formula; space group; system; theory; remark; γ_surf [J/m2]
Mo₆WTa₅; Immm; (001)-oriented surface, 13.5 Å slab; PET-OMat-S (machine-learned potential); -; 2.64
IrLaGe₂; Cmcm; (001)-oriented surface, 8.7 Å slab; r²SCAN; -; 1.13
MgHf2C; R-3m; (11-20) surface, 9.8 Å film; SevenNet-0 (machine-learned potential); -; 1.67
ZnLaSi; P6̄m2; (112̄0)-oriented surface, 4.2 Å slab; GAM; doubtful: it includes the strain energy of another functional's geometry; 1.04